First-principles data

## trigonal Eu3Cu2Zn2P4 (P-3m1, No. 164)
PBEsol results
density of states within about 0.4 eV of the Fermi level: 1.746 states/eV per atom
spin polarisation near the Fermi level: 94.56 %
largest spin moment on one atom: 6.768 μB

## A15 Nb3Bi, Sb incorporated on the Bi sublattice, 1-in-8 replacement
LDA results
density of states within about 0.4 eV of the Fermi level: 0.722 states/eV per atom

## monoclinic Rh7Pt5 (C2/m, No. 12), Fe incorporated on the Rh sublattice (next to 5 Pt and 7 Rh), 1-in-21 replacement
r²SCAN results
density of states within about 0.4 eV of the Fermi level: 1.353 states/eV per atom
spin polarisation near the Fermi level: 4.97 %
net spin moment of the cell: 7.397 μB
largest spin moment on one atom: 3.433 μB

## orthorhombic Sr4HfCoO8 (Cmmm, No. 65), neutral O vacancy (next to 1 Hf), 28 atoms per supercell
PBEsol results
remark: doubtful: the cell isn't fully relaxed
density of states within about 0.4 eV of the Fermi level: 0.151 states/eV per atom
net spin moment of the cell: 0.000 μB
largest spin moment on one atom: 0.000 μB

## AuAl (P-31m), Tl substituting for Al, 1 in 18
HSE03 results
density of states within about 0.4 eV of the Fermi level: 0.186 states/eV per atom

## orthorhombic Nb2WMoSi8 (Cmm2, No. 35), neutral Si vacancy (next to 4 Nb, 5 Si and 1 W), 36 atoms per supercell
HSE06 results
density of states within about 0.4 eV of the Fermi level: 0.277 states/eV per atom

## L10 AuCu, Co incorporated on the Au sublattice, 1-in-16 replacement
PBEsol results
density of states within about 0.4 eV of the Fermi level: 0.365 states/eV per atom
spin polarisation near the Fermi level: -22.12 %
net spin moment of the cell: 1.07 μB
largest spin moment on one atom: 1.285 μB

## orthorhombic CoNi2Cu3Al6 (Cmmm, No. 65), Cd incorporated on the Al sublattice (8-fold site), 4.17% Cd-doped
r²SCAN results
density of states within about 0.4 eV of the Fermi level: 0.280 states/eV per atom
spin polarisation near the Fermi level: -7.22 %
net spin moment of the cell: 2.605 μB
largest spin moment on one atom: 0.734 μB

## Ca2Pd9Sb4 (P-3m1)
r²SCAN+SOC results
density of states within about 0.4 eV of the Fermi level: 0.455 states/eV per atom

## trigonal Ga5Al3N6As2 (P3m1, No. 156), S incorporated on the As sublattice (next to 4 Ga), 1-in-6 replacement
PBEsol results
density of states within about 0.4 eV of the Fermi level: 0.099 states/eV per atom

## rhombohedral La6Ir2PtNi (R3, No. 146), Au incorporated on the Pt sublattice, 1-in-4 replacement
r²SCAN results
density of states within about 0.4 eV of the Fermi level: 0.765 states/eV per atom

## hexagonal Mg6ZnAl (P-6m2, No. 187), neutral Al vacancy, 48 atoms per supercell
r²SCAN results
remark: doubtful
density of states within about 0.4 eV of the Fermi level: 0.324 states/eV per atom

## Ni7AgB4 (Imma), middle pair
HSE06 results
density of states within about 0.4 eV of the Fermi level: 0.359 states/eV per atom

## ZrNb5N6 (P-6m2), O substituting for N (site 1 of 3), 1 in 24
GAM results
density of states within about 0.4 eV of the Fermi level: 0.261 states/eV per atom

## tetragonal Y2Pt2Pd4B (I4/mmm, No. 139), neutral Pd vacancy, 36 atoms per supercell
HISS results
density of states within about 0.4 eV of the Fermi level: 0.263 states/eV per atom

## MoSi7C8 (I-4m2), B substituting for Si (site 1 of 2), 1 in 14
r²SCAN results
density of states within about 0.4 eV of the Fermi level: 0.086 states/eV per atom
spin polarisation near the Fermi level: 93.28 %
net spin moment of the cell: 3 μB
largest spin moment on one atom: 0.835 μB